crystal; symmetry; system; measured; method; result
Mg2InSbO6; R3; -; -; HSE06; calculated Eg 4.16 eV
AgPS3; C2/m; -; -; r2SCAN+rVV10; "crystal elongation from the Wulff construction 1.41; equilibrium crystal shape (ECS) flatness 1.47; Wulff area fraction of the main facet family 65 %; ⟨γ⟩_Wulff 0.24 J/m2; E_form (5 nm NP) -0.191 eV atom⁻¹; Wulff crystal sphericity 0.81"
Mg3Nb2O8; I41/a; -; -; the study of doping limits (r2SCAN, against HSE06's band edges); CBM energy minus n-type Fermi-level pinning energy 1.02 eV
LaIr4In6; I-42m; -; -; r2SCAN, harmonic; "minimum optical phonon frequency at q = 0 (r2SCAN, imaginary given as negative) 41 cm-1; highest zone-centre mode frequency from r²SCAN, neglecting LO–TO splitting 229 cm-1; min. cell-doubling phonon freq. (r2SCAN, imaginary as negative) -30 cm-1; r²SCAN minimum phonon frequency (negative if imaginary, otherwise set to 0) -30 cm-1; highest frequency in the r²SCAN phonon dispersion 236 cm-1"
Cu8Si; I4/mmm; -; -; revTPSS; "calculated density 8.73 g/cm³; N(EF) 0.30 per eV per atom"
CaWO4; I4_1/a; -; formation enthalpy = -1645.2 kJ/mol (scheelite, 298 K); HSE06; ΔHf -2.67 eV atom⁻¹
Sc4ZrN5; Immm; -; -; r²SCAN; bulk modulus B0 224 GPa
Zr2Ta3Ge4; P21/c; (102) surface; -; r²SCAN; work function 4.30 eV